Simulation summary

At the HSE06 level, PbMgSe2 (space group C2/m) shows a calculated E$_g$ of 1.21 eV. At the HSEsol level, Y4Al5Zn (space group Amm2) shows a calculated E$_g$ of 0.00 eV. According to GLLB-SC, monoclinic AlB$_2$N$_3$ (space group Cm, no. 8) (at a pressure of 1.5 GPa) has a calculated E$_g$ of 4.41 eV. According to LDA, monoclinic ordered Hf$_{0.5}$Zr$_{0.5}$Se$_{0.5}$S$_{2.5}$ (space group Pm, no. 6) has a calculated E$_g$ of 0.80 eV. At the WC level, Ba2CoOsO6 (space group P4/mmm) (P4/mmm order with 33% unlike pairs) shows a calculated E$_g$ of 0.00 eV. According to r2SCAN, orthorhombic ordered Cd$_{0.75}$Mg$_{0.25}$S$_{0.5}$Te$_{0.5}$ (space group Pmm2, no. 25) ((100)-plane biaxial strain: -1.6%) has a calculated E$_g$ of 1.21 eV. At the HSE06+D3(BJ) level, V2MoWS8 (space group Pmm2) shows a calculated E$_g$ of 0.00 eV. According to HSE06+D3, tetragonal phosphonium bromide (space group P4/nmm, no. 129) has a calculated E$_g$ of 5.30 eV.